{"formula": "monoclinic SnSiO₄", "sg": "No. 14", "case": "-2.4% isotropic strain within the (001) plane", "xc": "PET-OMAD-S (machine-learned potential)", "ΔE vs. the undeformed cell [meV/atom]": 15.00, "avg. in-plane stress (+ = tension) [GPa]": -10.59}
{"formula": "Sn4Se5S3", "sg": "Cm", "case": "Cm order with 58% unlike pairs", "xc": "vdW-DF-C09", "calculated energy band gap [eV]": 0.60}